amorphous InGaZnO4 of low density (4.75 g/cm³), O atom (bonded to 2 In and 1 Ga; 3.68 Å from the defect) at an O vacancy (charge +2; the missing O was bonded to 1 In and 2 Ga; nearest metals In at 2.0 Å, Ga at 2.7 Å, Ga at 3.0 Å, Ga at 3.2 Å and Ga at 3.7 Å) by r2SCAN (remark: such values missed their lab check; a learned potential made the glass; includes a lasting rearrangement of the glass) => ¹⁷O NMR quadrupolar coupling parameter C_Q 3.85 MHz, asymmetry parameter of the nuclear quadrupole interaction 0.27